First-principles data

Task: estimate the HSE06 (partly with r²SCAN force constants) + T-matrix result for In on a lattice site (In_Si) in Si (defect charge of -1) (remark: not checked against measurements).
Answer: lowest frequency of resonant phonon scattering, identified from phase shifts, sharp or broad 2.4 THz

Q: What does PBEsol (partly with r²SCAN force constants) + T-matrix give for interstitial Pt (Pt_i) in Ge (charge state q = 0) (remark: not checked against measurements; from a small supercell, whose images affect the defect strongly; the host's gap nearly or wholly closes in this functional; rough, as an atom is too loosely held to be harmonic; sensitive to a small gap between the defect's levels)?
A: The lowest frequency of resonant phonon scattering, identified from phase shifts, sharp or broad is 0.87 THz.

Q: What does r²SCAN + T-matrix give for C-site Ca (Ca_C) in 3C-SiC (defect charge +3, 1 unpaired spin, with off-site relaxation of Ca) (remark: not checked against measurements; the defect's scattering is probably a little low; a charged defect's resonance can depend on the cell's size; leaves out scattering by the defect's spin or reorientation)?
A: The lowest frequency of resonant phonon scattering, identified from phase shifts, sharp or broad is 3.5 THz.

Task: estimate the r²SCAN + T-matrix result for interstitial Au (Au_i) in zincblende Ge0.5Si0.5 (modeled as ordered, charge state q = +1) (remark: not checked against measurements; the real, disordered material conducts heat much less well; rough, as an atom is too loosely held to be harmonic).
Answer: lowest frequency of resonant phonon scattering, identified from phase shifts, sharp or broad 1.0 THz

Task: estimate the HSE06 (partly with r²SCAN force constants) + T-matrix result for Zn on Si's site in β-Si3N4 (P63/m) (charge -2) (remark: not checked against measurements; the defect's scattering is probably a little low; a charged defect's resonance can depend on the cell's size; this method makes the pure crystal's conductivity far too high).
Answer: lowest frequency of resonant phonon scattering, identified from phase shifts, sharp or broad 4.6 THz

Q: What does HSE06 (partly with r²SCAN force constants) + T-matrix give for O-site Se (Se_O) in ZnO (charge state q = 0) (remark: not checked against measurements)?
A: The lowest frequency of resonant phonon scattering, identified from phase shifts, sharp or broad is 2.3 THz.

Q: What does PBEsol (partly with r²SCAN force constants) + T-matrix give for Ge-site W (W_Ge) in argutite (GeO2) (charge state +1, 1 unpaired electron) (remark: not checked against measurements; the defect's scattering is probably a little low; a charged defect's resonance can depend on the cell's size; leaves out scattering by the defect's spin or reorientation)?
A: The lowest frequency of resonant phonon scattering, identified from phase shifts, sharp or broad is 3.6 THz.

Task: estimate the HSE06 (partly with r²SCAN force constants) + T-matrix result for B-site Cr (Cr_B) in c-BP (+1 charge state with 2 unpaired e⁻) (remark: not checked against measurements; leaves out scattering by the defect's spin or reorientation; from a small supercell, whose images affect the defect strongly).
Answer: lowest frequency of resonant phonon scattering, identified from phase shifts, sharp or broad 3.7 THz

Task: estimate the PBEsol (partly with r²SCAN force constants) + T-matrix result for Zr on Ga's site in wurtzite GaN (P63mc) (charge +1) (remark: not checked against measurements; the defect's scattering is probably a little low; a charged defect's resonance can depend on the cell's size; from a small supercell, whose images affect the defect strongly).
Answer: lowest frequency of resonant phonon scattering, identified from phase shifts, sharp or broad 3.7 THz

Q: What does r²SCAN + T-matrix give for a vacancy on O's site in beta-Ga2O3 (C2/m) (threefold (two tetrahedral Ga neighbors) O site, charge +2) (remark: not checked against measurements; the defect's scattering is probably a little low; a charged defect's resonance can depend on the cell's size; a lower structure may have been missed; this charge state may not be the stable one)?
A: The lowest frequency of resonant phonon scattering, identified from phase shifts, sharp or broad is 2.1 THz.

Task: estimate the r²SCAN + T-matrix result for Ir on Ga's site in zinc-blende GaAs (F-43m) (neutral) (remark: not checked against measurements; rough, as its electronic state depends on the k-points; rough, as its distortion may be an artifact of one k-point).
Answer: lowest frequency of resonant phonon scattering, identified from phase shifts, sharp or broad 0.91 THz

Task: estimate the r²SCAN + T-matrix result for interstitial Fe (Fe_i) in m-HfO2 (+3 charge state with 3 unpaired e⁻) (remark: not checked against measurements; the defect's scattering is probably a little low; a charged defect's resonance can depend on the cell's size; leaves out scattering by the defect's spin or reorientation; the host's anharmonic force constants fit less well than usual).
Answer: lowest frequency of resonant phonon scattering, identified from phase shifts, sharp or broad 4.6 THz

Q: What does PBEsol (partly with r²SCAN force constants) + T-matrix give for the Be vacancy in wurtzite BeO (P63mc) (defect charge of -2) (remark: not checked against measurements; the defect's scattering is probably a little low; a charged defect's resonance can depend on the cell's size; a lower structure may have been missed; this charge state may not be the stable one)?
A: The lowest frequency of resonant phonon scattering, identified from phase shifts, sharp or broad is 9.2 THz.

Q: What does PBEsol (partly with r²SCAN force constants) + T-matrix give for interstitial F in alpha-Al2O3 (R-3c) (charge -1) (remark: not checked against measurements; the defect's scattering is probably a little low; a charged defect's resonance can depend on the cell's size)?
A: The lowest frequency of resonant phonon scattering, identified from phase shifts, sharp or broad is 5.1 THz.

Task: estimate the HSE06 (partly with r²SCAN force constants) + T-matrix result for W on Al's site in wurtzite AlN (P63mc) (charge +3) (remark: not checked against measurements; the defect's scattering is probably a little low; a charged defect's resonance can depend on the cell's size).
Answer: lowest frequency of resonant phonon scattering, identified from phase shifts, sharp or broad 3.5 THz

Task: estimate the HSE06 (partly with r²SCAN force constants) + T-matrix result for Zn on B's site in cubic BAs (F-43m) (charge -1) (remark: not checked against measurements).
Answer: lowest frequency of resonant phonon scattering, identified from phase shifts, sharp or broad 3.5 THz

Task: estimate the HSE06 (partly with r²SCAN force constants) + T-matrix result for Mg-site Ga (Ga_Mg) in MgO (defect charge of +1) (remark: not checked against measurements; the defect's scattering is probably a little low; a charged defect's resonance can depend on the cell's size).
Answer: lowest frequency of resonant phonon scattering, identified from phase shifts, sharp or broad 6.1 THz

Q: What does PBEsol (partly with r²SCAN force constants) + T-matrix give for Sn-site Y (Y_Sn) in rutile SnO2 (P42/mnm) (defect charge of -1) (remark: not checked against measurements; the defect's scattering is probably a little low; a charged defect's resonance can depend on the cell's size)?
A: The lowest frequency of resonant phonon scattering, identified from phase shifts, sharp or broad is 2.2 THz.

Task: estimate the PBEsol (partly with r²SCAN force constants) + T-matrix result for La on C's site in C (Fd-3m) (charge -1) (remark: not checked against measurements; from a small supercell, whose images affect the defect strongly).
Answer: lowest frequency of resonant phonon scattering, identified from phase shifts, sharp or broad 4.1 THz

Q: What does r²SCAN + T-matrix give for Zn-site vanadium in ZnInGaO4 (R3m) (modeled as ordered, charge state q = +3) (remark: not checked against measurements; the defect's scattering is probably a little low; a charged defect's resonance can depend on the cell's size; the real, disordered material conducts heat much less well)?
A: The lowest frequency of resonant phonon scattering, identified from phase shifts, sharp or broad is 2.0 THz.

Q: What does r²SCAN + T-matrix give for In-site Ni (Ni_In) in InP (-1 charge state with 2 unpaired e⁻) (remark: not checked against measurements; the defect's scattering is probably a little low; a charged defect's resonance can depend on the cell's size; leaves out scattering by the defect's spin or reorientation)?
A: The lowest frequency of resonant phonon scattering, identified from phase shifts, sharp or broad is 2.4 THz.

Q: What does PBEsol (partly with r²SCAN force constants) + T-matrix give for interstitial C (C_i) in BN (F-43m) (charge state +1, 1 unpaired electron) (remark: not checked against measurements; the defect's scattering is probably a little low; a charged defect's resonance can depend on the cell's size; leaves out scattering by the defect's spin or reorientation; from a small supercell, whose images affect the defect strongly)?
A: The lowest frequency of resonant phonon scattering, identified from phase shifts, sharp or broad is 10 THz.